compound; system; method; remark; result
alpha-gallium nitride; Ni interstitial defect, spin-polarized, total moment 2 μB at charge state +2 and 1 μB at charge state +1; HISS; such values missed their lab check; "E(q = +2, R_eq of q = +1) − E(q = +2, R_eq of q = +2) 1.04 eV; HR factor, q = +2, starting at the q = +1 geometry 41; effective harmonic phonon energy of the q = +2 potential energy curve in the +2/+1 configuration coordinate diagram 23 meV; E(q = +1, R_eq of q = +2) − E(q = +1, R_eq of q = +1) 0.91 eV; HR factor, q = +1, starting at the q = +2 geometry 40; effective harmonic phonon energy of the q = +1 potential energy curve in the +2/+1 configuration coordinate diagram 20 meV"
beta-silicon nitride; substitutional Ga impurity at the Si site, lowest-energy structure taken separately for each charge; HSE06; "the supercell may bias an open shell's anisotropy; not checked against measurements"; "dE_f/dε for biaxial strain in the (001) plane, tension positive, q = 0 -219 meV/%; lowest slope of formation energy vs. tensile strain among defect orientations, uniaxial stress along [100], charge 0 -79 meV/%; strain sensitivity of the defect formation energy under [100] uniaxial tensile stress, signed maximum over orientations (q = 0) -34 meV/%"